Simulation summary

K₄Mg₂OSe₃ (Cm, monoclinic) was studied in r2SCAN, where its net moment equals 0.00 μB/atom. TiSi₂O₆ (P6/mcc, hexagonal) was studied in HSE06, where its net moment equals 0.00 μB/atom. NaLiZn2Ga2Si6S6 (C2/m) was studied in r2SCAN+rVV10, where its net moment equals 0.00 μB/atom. Within r2SCAN, CsBeVO₄ (F-43m, cubic) is found to have a net moment of 0.00 μB/atom.